the ordered InSe0.5S0.5(100) surface in Pmn21 (film 4.1 angstroms in thickness) was studied in SCAN, where its ionization energy equals 5.82 eV.